Cr₅S₈ in C2/m, (001) facet, outermost layer 2 S, subsurface 3 Cr; r²SCAN; electron work function: 5.63 eV
BiMn7O12 in Im-3, (100) surface, ending in half a plane of O over BiMn3O4; r²SCAN; electron work function: 4.56 eV
La8Cu3O16 in P1, (010) surface, ending in O over LaO; r²SCAN; electron work function: 3.56 eV
AlCu in Pmma, (001) facet, outermost layer Cu, subsurface Al; r²SCAN; electron work function: 4.35 eV
Bi₃Ba₆O in Cmc2₁, (221) facet, outermost layer Ba, subsurface 2 Ba; r2SCAN+rVV10; electron work function: 2.21 eV
Au₂NpSi₂ in I4/mmm, (101) facet, outermost layer Np, subsurface Au; r²SCAN; electron work function: 2.49 eV
Sr2Pt3ZnGe4 in P-4m2, (001) surface, ending in Ge over PtZn; r²SCAN; electron work function: 4.68 eV
NbO-type MoN, (100) facet, outermost layer Mo₂N, subsurface MoN₂; r²SCAN; electron work function: 3.62 eV; vs experiment: MoN (phase not stated): work function 5.33 eV (capacitor top electrode material)
InY₄S₂ in Cmcm, (001) facet, outermost layer a half-occupied layer of YIn, subsurface Y; r2SCAN+rVV10; electron work function: 3.47 eV
Zn₄NiSc₅ in P4/mmm, (001) facet, outermost layer Zn, subsurface Sc, Zn, Sc, Zn, Sc and Zn; r²SCAN; electron work function: 4.20 eV
TiNiSi-type AlPdY, (100) facet, outermost layer Y, subsurface Al; r²SCAN; electron work function: 2.86 eV
BiRuSbO6 in P-31c, (10-10) surface, ending in half a plane of Bi2O4 over RuSb; r²SCAN; electron work function: 4.94 eV
Pt₇Ni₂ in P3̄1m, (101̄0) facet, outermost layer NiPt₂, subsurface 3 Pt; r²SCAN; electron work function: 5.04 eV
NbSnSe₂ in P6₃/mmc, (101̄1) facet, outermost layer a half-occupied layer of Sn, subsurface Se; r²SCAN; electron work function: 4.46 eV
AgCu₄Sm in F4̄3m, (110) facet, outermost layer a half-occupied layer of Cu, subsurface SmCu₂Ag; r²SCAN; electron work function: 3.87 eV
Nb3VS6 in P6322, (0001) surface, ending in 3 S over 3 Nb; r²SCAN; electron work function: 6.19 eV
TaH2 in Fm-3m, (110) surface, ending in half a plane of TaH2 over TaH2; r²SCAN; electron work function: 3.97 eV
IrFe₃ in P4/mmm, (001) facet, outermost layer FeIr, subsurface 2 Fe; r²SCAN; electron work function: 4.37 eV
SrGaAl in P-6m2, (10-10) surface, ending in Al over Ga; r²SCAN; electron work function: 3.82 eV
Ruddlesden-Popper Ru₂Ca₃O₇, (001) facet, outermost layer 2 O, subsurface 2 Ca; r²SCAN; electron work function: 4.06 eV
SnGe₇ in P4̄3m, (111) facet, outermost layer 3 Ge, subsurface Ge; r²SCAN; electron work function: 4.98 eV
Sn₂MoNb₅ in P4̄m2, (101) facet, outermost layer NbMo, subsurface 2 Nb; r²SCAN; electron work function: 3.74 eV
Ni₃La₃Si₇ in Amm2, (011) facet, outermost layer a half-occupied layer of La, subsurface Si, Ni, Si, La, Si and Ni; r²SCAN; electron work function: 3.40 eV
La₅Sb₃ in P6₃/mcm, (101̄0) facet, outermost layer La, subsurface La and Sb; r2SCAN+rVV10; electron work function: 2.88 eV